- beta-strontium disilicide (I4$_{1}$/amd, #141), under uniaxial strain of +2.4% in the [001] direction: r2SCAN electronic density of states near the Fermi level (within about 0.2 eV) 0.284 states/eV per atom, total energy per atom referenced to zero strain 5.433 meV per atom, uniaxial normal stress (compression negative) 3.257 GPa
- ZrHf$_{2}$Y (Pmm2, #25), under uniaxial strain of +2.4% in the [001] direction: PBEsol electronic density of states near the Fermi level (within about 0.2 eV) 0.857 states/eV per atom, mean Fermi speed 2.795 10⁵ m/s, total energy per atom referenced to zero strain 5.060 meV per atom, uniaxial normal stress (compression negative) 2.723 GPa